{"formula": "Ga2AlP3", "sg": "Cm", "xc": "LDA", "calculated VBM–CBM gap [eV]": 1.48}